DFT (PBEsol) run on wolframite-type ScNbO4 (P2/c), Er substituting for Nb, 1 in 4 finished: unit cell dimension a = 4.853 Å, cell length b = 5.682 Å, c = 5.134 Å, average distance from the dopant site to its 6 nearest neighbors = 2.137 Å, relative change in mean atomic volume = 2.510 %
DFT (r2SCAN) run on Pb3Sn2S2Se3 (R3m) finished: unit cell dimension a = 4.267 Å, c = 52.26 Å
DFT (PBEsol) run on FeCoHfSi2 (I-4m2), Au_Co defect, site fraction 1/5 finished: DOS near E_F (about ±0.4 eV) = 0.540 states/eV per atom
DFT (r2SCAN) run on IrRh (R-3m), Co_Ir defect, site fraction 1/16 finished: DOS near E_F (about ±0.4 eV) = 1.095 states/eV per atom, spin polarization near the Fermi level = -1.94 %, highest spin magnetic moment among all atomic sites = 2.049 μB
r2SCAN+rVV10 run on Sc3CrS6 (R-3) finished: theoretical largest gap near E_F = 1.079 eV, theoretical energy of the lowest unoccupied state relative to the highest occupied state = 1.079 eV
r2SCAN+rVV10 run on TiHfCN (P4/mmm), (110) face, film thickness 8.8 Å (remark: doubtful: it includes the strain energy of another functional's geometry) finished: surface formation energy = 1.90 J/m2
DFT (r2SCAN) run on BaSr2Ag3O6 (C2/m) finished: volume = 15.5 Å³ per atom
r2SCAN+rVV10 run on Co8Pt3 (C2/m), (100) face, film thickness 7.8 Å finished: work function Φ = 4.65 eV
MS0 run on CsCl-type PdAl, Au_Pd defect, site fraction 1/16 (remark: doubtful: it includes the strain energy of another functional's geometry) finished: substitution energy E_sub = 0.94 eV
DFT-LDA run on Ba2Au5Ag5 (Pmmm), Cs_Ba defect (next to 12 Ag and 6 Au), site fraction 1/4 (remark: doubtful: it includes the strain energy of another functional's geometry) finished: substitution energy E_sub = 1.83 eV
DFT-LDA run on CaIr2Al9 (P6/mmm), Cu_Ir defect, Cu doping level: 16.7% finished: DOS near E_F (about ±0.4 eV) = 0.265 states/eV per atom
r2SCAN+SOC run on BaLaPt8B2 (P6/mmm), neutral V_B defect, 36-atom supercell finished: DOS near E_F (about ±0.4 eV) = 0.509 states/eV per atom
mBEEF run on RhNiCu4 (P4/mmm), (110) face, film thickness 3.6 Å finished: spin polarization near the Fermi level = -25.47 %, highest spin magnetic moment among all atomic sites = 1.074 μB
TPSS run on Ta5Nb3C4 (Cm) finished: DOS near E_F (about ±0.4 eV) = 0.345 states/eV per atom
r2SCAN+rVV10 run on MnPt7Si2 (I4/mmm), (100) face, film thickness 7.9 Å (remark: not the ground state) finished: magnetization M = 0.45 μB/atom
PET-OMAD-S (machine-learned potential) run on LaSc3Al8 (P3m1), neutral Al vacancy (next to 6 Al, 2 La and 4 Sc), 36-atom cell, from the pure elements finished: E_form = 1.51 eV
AM05 run on Hf6In5Sb (Cmmm) (remark: doubtful: it includes the strain energy of another functional's geometry) finished: formation energy = -0.21 eV/atom
PET-OMat-S (machine-learned potential) run on CdHg6Te7 (P1), neutral Hg_i defect, vs. pure elements, 28 atoms/cell finished: E_form = 1.16 eV
DFT (PBEsol) run on La4FeCuCo2Ge8 (Cm) finished: formation energy = -0.70 eV/atom
DFT (PBEsol) run on MnFe4Ni15 (P4/mmm), Mo_Fe defect (site 1 of 2), Mo doping level: 25% finished: DOS near E_F (about ±0.4 eV) = 0.899 states/eV per atom, spin polarization near the Fermi level = -29.87 %, net magnetic moment of the simulation cell (spin only) = 19.04 μB, highest spin magnetic moment among all atomic sites = 3.330 μB
EAM (force field) run on CoNiCu6 (P3m1) finished: K_0 = 138 GPa
DFT-LDA run on Mg3Y3IrPt2 (P31m), neutral Ir_i defect, 27-atom supercell finished: DOS near E_F (about ±0.4 eV) = 0.595 states/eV per atom
r2SCAN+rVV10 run on roquesite (copper indium sulfide), Fe_In defect, site fraction 1/8 finished: net magnetic moment of the simulation cell (spin only) = 5 μB, highest spin magnetic moment among all atomic sites = 3.603 μB
DFT (r2SCAN) run on Ba3Mg6Cu2AgIn3 (Fmm2) (remark: doubtful: it includes the strain energy of another functional's geometry) finished: energy relative to the composition-weighted average of BaMg2AgIn and BaMg2CuIn in their I4mm forms = -6.048 meV per atom
SCAN run on Tl2ReBr6 (C2/m) (remark: not the ground state; doubtful: it includes the strain energy of another functional's geometry) finished: formation energy = -0.76 eV/atom
rVV10 run on Cu2CrS4 (I-42m) finished: theoretical min. direct gap = 0.593 eV
DFT (r2SCAN) run on Ni2In3 (P-3m1), (11-20) face, film thickness 6.5 Å finished: average nearest-neighbor distance = 2.596 Å, geometric slab thickness excluding atomic radii = 4.620 Å, shortest interatomic distance = 2.528 Å
DFT (r2SCAN) run on LaNbSi3 (P63/mmc), (11-20) face, film thickness 9.3 Å finished: DOS near E_F (about ±0.2 eV) = 0.758 states/eV per atom
r2SCAN+D3(BJ) run on In4Se3S (P1) finished: effective mass of electrons = 0.27 mₑ
hybrid DFT (HSE06) run on LaIr2Ga2 (I4/mmm), Pb substituting for Ga, 1 in 10 finished: DOS near E_F (about ±0.4 eV) = 0.361 states/eV per atom
HSE03 run on FePtCu2 (I-4m2), (100) face, film thickness 7.4 Å finished: magnetization M = 0.92 μB/atom
SevenNet-l3i5 (machine-learned potential) run on Ta6FeGa2 (P-62m) finished: Hill shear modulus = 44.92 GPa, modulus of elasticity (Hill average) = 123.3 GPa, elastic modulus C11 = 208.1 GPa, elastic modulus C12 = 121.6 GPa, elastic modulus C13 = 143.8 GPa, elastic modulus C33 = 219.5 GPa